DFT results

MnFeNi2 (C2/m), +2% uniaxial deformation along [100] by MACE-MPA-0 (machine-learned potential) (remark: not the ground state) -> strain energy 4.147 meV/atom, uniaxial stress (+ tensile, − compressive) 5.715 GPa
CdZnSe2 (P-4m2) by PBEsol -> theoretical density 5.540 g/cc, mean distance to the closest neighbouring atom 2.500 Å, lattice constant a 4.124 Å, c 5.917 Å, minimum nearest-neighbour distance for Cd 2.621 Å
GeBi2Te4, 2D slab by PBE (remark: doubtful) -> ionization potential 4.62 eV
CaCdGeP2 (P63mc) by SevenNet-l3i5 (machine-learned potential) -> cell volume per atom 23.9 Å^3/atom
HfGeSi2O8 (Pm), biaxial ε_∥ = +1.5%, (010) plane by optB86b-vdW -> conduction-band effective mass 0.58 m₀
HfRuTiN3 (P3m1), in the unit cell of HfZrTiN3 by PBE -> bulk resistivity × MFP, c direction 38.99 10⁻¹⁶ Ω m²
In2Al5AsSb4P2 (Cm), -0.5% uniaxial deformation along [100] by PBEsol -> lattice constant a 18.29 Å, lattice parameter b 4.236 Å, c 10.38 Å, theoretical density 4.391 g/cc, mean distance to the closest neighbouring atom 2.522 Å, shortest P–neighbor distance in the first coordination shell 2.390 Å
In2GaSb3 (Imm2) by PET-OMat-S (machine-learned potential) -> cell volume per atom 34.3 Å^3/atom